PbAsO$_2$Cl (space group P2$_1$2$_1$2$_1$, #19) / DFT-r2SCAN / n(Pb 6s) per atom summed over filled states: 1.9 / barycentre of the filled part of the Pb 6s band referenced to the valence band edge E$_v$: -5.47 eV / n(Pb 6p) per atom summed over filled states: 1.0 / barycentre of the filled part of the Pb 6p band referenced to the valence band edge E$_v$: -2.67 eV / n(As 4s) per atom summed over filled states: 1.4 / barycentre of the filled part of the As 4s band referenced to the valence band edge E$_v$: -6.94 eV
Sr$_3$Si$_2$As$_4$ (space group C2/c, #15) / DFT-HSE06 / calculated band gap E$_g$: 1.5 eV